Q: What does HISS give for the (110) orthorhombic InGa₂As₃ surface in #20 (slab thickness = 16.5 Å)?
A: The ionization potential is 5.14 eV.

Q: What does HISS give for the (110) tetragonal Hf₂NbGa surface in #123 (slab thickness = 12.1 Å)?
A: The work function φ is 4.55 eV.

Task: estimate the r2SCAN result for As substituting for Ge in Y4Ge2N in I4/mmm (1 in 10).
Answer: a-axis lattice constant 4.577 angstrom, c 15.24 angstrom, average bond length at the dopant site (9 nearest neighbors) 3.219 angstrom and relative change in volume per atom -0.131 %

Q: What does PBEsol give for monoclinic Hf₃Rh₂PdGaAl₂ in #8?
A: The near-Fermi-level density of states (DOS, window half-width ≈ 0.4 eV) is 0.471 states/eV per atom.